DFT results

| crystal | case | method | remark | harmonic wavenumber [1/cm] | fundamental frequency in the Morse oscillator model [1/cm] | harmonic frequency with H replaced by D [1/cm] |
|---|---|---|---|---|---|---|
| α-cristobalite SiO2(101) with 4.9 single silanols per nm² | band of the O-H stretch of OH bonded to Hf and Si (one mode per cell) at the reacting site before the step O-Hf(NEtMe)(OH)2* + H2O → O-Hf(OH)3* + HNEtMe (earlier: Hf(NEtMe)4 binds at O-H and loses NEtMe as HNEtMe, then H2O replaces the grafted group's NEtMe with OH, releasing HNEtMe (twice)), 1.6 nm² cell | r2SCAN+rVV10 | such values missed their lab check in r2SCAN+rVV10 | 3711 | 3521 | 2702 |